1. Co2GdSi2 [I4/mmm, No. 139]: r2SCAN E_form -0.73 eV/atom
2. HgInAsSe [R3m]: r2SCAN calculated band gap E_g 0.00 eV
3. Ag2IrO4 [P2/m]: r2SCAN bulk modulus B 32 GPa
4. orthorhombic perovskite lanthanum gallate: HSEsol magnetic moment 0.00 Bohr magnetons per atom
5. GaLa2N3 [C2/c, No. 15]: r2SCAN+rVV10 energy separation to the next conduction band at the CBM 0.10 eV, closest approach in energy of the top valence band to the next lower band around the VBM 0.05 eV, m_h* along the lightest direction 0.56 m_0, m_h* along the heaviest direction 3.00 m_0, abs(E_v↑ − E_v↓) 0.00 eV, vertical energy spacing from the valence band edge to the next band below 0.13 eV
6. MgGa2SiN4 [Pmn21]: derived from a search for surface states (r2SCAN+rVV10) (remark: may differ on a face or cut of like energy) surface-to-bulk band gap ratio (semilocal DFT) 79 %
7. CdO5Zn4 [Cmc21, No. 36]: r2SCAN shear modulus G 35 GPa, Young's modulus 98 GPa
8. As4Ga4HgS [Cm, No. 8]: HSE06+D3 magnetic moment 0.00 Bohr magnetons per atom
9. Zr8C2O [C2/m]: r2SCAN+rVV10 E_form -0.91 eV/atom
10. Ba5Co4Gd8O21 [I4/m, No. 87]: r2SCAN+U magnetic moment 0.00 Bohr magnetons per atom
11. AgGaHg2S4 [I-4, No. 82]: r2SCAN ion-clamped dielectric constant (r²SCAN) 8.28
12. Bi6SeO12 [R-3], (11-20) surface: r2SCAN+rVV10 electron affinity (semilocal DFT) 2.68 eV, ionization energy (IE) calculated with a semilocal XC functional 4.90 eV